First-principles data

Calculations on cubic RhCo7 in Fm-3m (+4.5% (001) biaxial strain) with DFT (PBEsol) yield a total magnetic moment per atom of 1.57 Bohr magnetons per atom.